Compound; System; Theory; Remark; Result
Si(100)-(2×1):H with one H on each dimer atom; "etch step F2(g) → F (on a further Si and a further Si) + F (on its neighbour Si), with the surface's Si-Si parted (the first reaction of F2 near the Ge-Si back bond of (*Si)2(*SiH)GeH; Ge in place of the reacting Si atom), simulation cell with a 1.18 nm² cross-section parallel to the surface"; ωB97M-V//r2SCAN+rVV10; not checked against measurements; reaction energy (from the separated reactants to the product) -5.72 eV
A-lanthana; rhenium atom occupying a lanthanum lattice site (ReLa); r²SCAN; -; Bader charge of the Re atom (defect charge -4) -0.11 e